## Pd2Au3Ag (space group C2/m), +1% biaxial strain in the (001) plane, other dimensions held
EAM (force field) results
strain energy: 3.527 meV/atom
⟨σ∥⟩ (tension positive): 3.400 GPa

## famatinite Cu3SbS4, (001)-plane biaxial strain: +1.5%
PBEsol results
strain energy: 1.980 meV/atom
⟨σ∥⟩ (tension positive): 1.146 GPa